Computed values

Formula, System, Theory, Remark, Result
a free-standing (111) film of 2 cation layers cut from polar orthorhombic (Pca21) HfO2, "polar axis c, in-plane lattice relaxed, with areas as cut, bare, faces named by its polarization as cut", r2SCAN+rVV10, "not checked against measurements; the film left that phase as it relaxed, and what it became depends on the search", mean nearest-neighbor cation–anion distance in cation layer 1 from the polarization's positive face 2.124 Å; mean nearest-neighbor cation–anion distance in cation layer 2 from the polarization's positive face 2.125 Å
a free-standing (101) film of 8 cation layers cut from polar orthorhombic (Pca21) ZrO2, "polar axis c, with 1 H2O taken up on each face per 37 Å² cell", r2SCAN+rVV10, not checked against measurements; it may have no barrier to the lower form; only metastable, mean nearest-neighbor cation–anion distance in cation layer 1 from the polarization's positive face 2.077 Å; mean nearest-neighbor cation–anion distance in cation layer 2 from the polarization's positive face 2.140 Å; mean nearest-neighbor cation–anion distance in cation layer 3 from the polarization's positive face 2.143 Å; mean nearest-neighbor cation–anion distance in cation layer 4 from the polarization's positive face 2.140 Å; mean nearest-neighbor cation–anion distance in cation layer 5 from the polarization's positive face 2.135 Å; mean nearest-neighbor cation–anion distance in cation layer 6 from the polarization's positive face 2.140 Å